Computed values

When CaNa₂SSnTe₃ (Cm, No. 8) (+3% biaxial strain in the (100) plane) is calculated with DFT-PBEsol (remark: doubtful), the ε_s is 8.

When AsNiTe (Pmn2₁, No. 31) is calculated with DFT-r2SCAN, the enthalpy of formation is -0.2 eV per atom.

When InLaLi₂Te₄ (P2/m, No. 10) is calculated with PET-MAD-S 1.6 (machine-learned potential), the average volume per atom is 29 A^3/atom.

We ran vdW-DF-C09 on FIrS (P3m1, No. 156) (at 6 GPa) and found that its average volume per atom is 14 A^3/atom.

We ran DFT-HSE06 on La2InGa3Al4 (Amm2) and found that its average volume per atom is 21 A^3/atom.

We ran DFT-HSE06 on NbRuTi (I4mm, No. 107) and found that its enthalpy of formation is -0.6 eV per atom.

We ran DFT-r2SCAN on CMgN₂ (P6₃/mmc, No. 194) (-1.2% uniaxial strain along [1-100]) and found that its elastic strain energy is 0.845 meV/atom and its σ_uniaxial (tensile > 0) is -1.736 GPa.

When GaNaS₂ (P3̄m1, No. 164) is calculated with DFT-PBEsol, the orientationally averaged effective hole mass (harmonic average) is 0.558 m_e, the VRH shear modulus G is 32.86 GPa, the Young's modulus E in the Hill approximation is 83.43 GPa, the second-order elastic constant C11 is 126.1 GPa and the second-order elastic constant C12 is 47.64 GPa.

We ran DFT-r2SCAN on CuRhSe₂ (R3̄m, No. 166) and found that its reflectance (589 nm) is 67.12 %, its RI at 589 nm is 2.513, its k at 589 nm is 4.270, its RI at 193 nm is 1.471 and its k at 193 nm is 1.750.

We ran PET-MAD-S 1.6 (machine-learned potential) on Ba2BeAs2 (Cmc21) and found that its B_0 is 37 GPa.

When GaSiZr (P6̄m2, No. 187) is calculated with DFT (LDA), the DOS near E_F (about ±0.2 eV) is 0.600 states/eV per atom and the Fermi velocity averaged over the Fermi surface is 5.931 10⁵ m/s.

We ran DFT-r2SCAN on CuPdSnZr (F4̄3m, No. 216) and found that its DOS near E_F (about ±0.2 eV) is 0.337 states/eV per atom and its Fermi velocity averaged over the Fermi surface is 6.793 10⁵ m/s.